Computed values

| compound | case | functional | remark | isotropic ⁶⁹Ga hyperfine coupling a [MHz] | axial ⁶⁹Ga hyperfine coupling b (A∥ = a + 2b) [MHz] |
|---|---|---|---|---|---|
| 4H-SiC | Ga_{Si}–F_{C} complex, 4H polytype, charge +1, spin 1/2, on the hexagonal site of Si and the quasi-cubic site of C, about C1 symmetry, nucleus: Ga with 3 C at 1.94 to 1.95 Å, part of the defect, 3.44 Å from the atom with the most spin | DD-PBE0 on HSE06 geometries | this charge is never the stable one; the isotropic part lacks core polarization | 42.5 | 19.2 |